Simulation summary

Formula, Space group, Case, Theory, Result
CuAu-type LiBi, -, uniaxially strained by +0.8% along [100], MACE-MPA-0 (machine-learned potential), "energy relative to the unstrained cell 0.330 meV/atom; uniaxial stress, positive in tension 0.544 GPa"
NbAl, Cmmm, -, PBEsol, density of states within about 0.2 eV of the Fermi level 0.450 states/eV per atom
Ge4SSe3, Pm, -1% uniaxial strain along [010], rev-vdW-DF2, lattice constant a 4.413 Å; lattice constant b 3.805 Å; lattice constant c 10.92 Å; density 5.065 g/cm³; mean distance to the nearest neighbour 2.539 Å; shortest distance from S to its first shell of neighbours 2.438 Å
Ca2Au2Pb, P4/mbm, uniaxially strained by +1% along [110], r2SCAN, "density of states within about 0.2 eV of the Fermi level 0.392 states/eV per atom; uniaxial stress, positive in tension 0.610 GPa"
GdRu2Ge2, I4/mmm, -, PBEsol, volume 17.5 Å³/atom
GaAl3As4, Amm2, "under uniaxial strain of +3% in the [100] direction, other dimensions fixed", GFN1-xTB (tight binding), "energy relative to the unstrained cell 6.313 meV/atom; uniaxial stress, positive in tension 2.912 GPa"
GaAlNP, Pmc2_1, -, LDA, hole mass (harmonic mean over directions) 0.390 m_e
YRe2SiC, Cmcm, -, PBE, longest distance from Re to its first shell of neighbours 1.943 Å